| Crystal | Symmetry | Case | Method | Remark | Result |
|---|---|---|---|---|---|
| LiNbO3-type zinc metastannate | R3c | iridium replacing tin, 1-in-8 replacement | r²SCAN | - | substitution energy E_sub 3.8 eV |
| Ga5NPAs3 | Imm2 | (010) surface, 7.6 Å film | HISS | - | E_vac − E_VBM 5.5 eV |
| Sr2Cu4GeP3 | P-4m2 | Sb substituting for P (4-fold site), 1 in 12 | HISS | - | DOS near E_F (about ±0.4 eV) 0.227 states/eV per atom |
| Sb₂AsS₂ | C2/m | zinc replacing sulfur (3-fold site), Zn doping level: 12.5% | GW (G0W0 from r²SCAN) | - | computed widest band gap in the vicinity of the Fermi level 0.833 eV; computed electronic gap between occupied and empty levels 0.833 eV |
| Cd4S3Te | R3m | (11-20) surface, 6.3 Å film | HSE | - | computed min. direct gap 2.411 eV |
| NbCo(10-10) slab | P6₃/mmc | 4.3 Å slab | GGA-PBEsol | - | DOS near E_F (about ±0.2 eV) 1.442 states/eV per atom; degree of spin polarisation around E_F -12.23 %; largest atomic spin magnetic moment 0.820 μ_B |
| Ag₃SiTe₄ | Pmn2₁ | neutral tellurium vacancy (site 2 of 3), 32-atom cell, chemical potentials of the pure elements | HSE | doubtful: it includes the strain energy of another functional's geometry | formation energy 0.7 eV |
| FePt₆Cu | Fm-3m | neutral iron vacancy, 32 atoms per supercell | HSE | not the ground state; doubtful | total spin moment per cell 14.99 μ_B |
| Ca2Pd3 | Cmce | (110) surface, 7.0 Å film | GGA-PBEsol | - | DOS near E_F (about ±0.2 eV) 0.446 states/eV per atom |
| V₃Mo₃Al | P-1 | - | GGA-PBEsol | - | heat of formation -0.1 eV atom⁻¹ |
| antifluorite magnesium germanide | - | - | GGA-PBEsol | - | cell volume per atom 22 Å³/atom |
| ordered AuBr₀.₅I₀.₅ | - | ultrathin sheet | HSE | - | computed widest band gap in the vicinity of the Fermi level 2.688 eV; computed electronic gap between occupied and empty levels 2.688 eV |
| GdPdSb | - | thin film exposing the (10-10) face, approx. thickness 8 Å, Au instead of the outermost Pd | LDA+U | - | DOS near E_F (about ±0.2 eV) 0.410 states/eV per atom; degree of spin polarisation around E_F 7.97 %; largest atomic spin magnetic moment 6.965 μ_B |
| Ti₆CoGa₂ | P-62m | manganese replacing titanium (14-fold site), Mn doping level: 5.56% | r²SCAN | - | a 7.285 angstrom; lattice constant c 3.081 angstrom; average of the 2 shortest interatomic distances from the doping site 2.478 angstrom; relative variation of the volume per atom -0.654 % |
| Y2GaGe2 | C2/m | - | GGA-PBEsol | - | cell volume per atom 21 Å³/atom |
| LaNbSi₃ | P6₃/mmc | neutral interstitial niobium, 30 atoms per supercell | r²SCAN | - | greatest distance moved by any host atom 0.791 angstrom |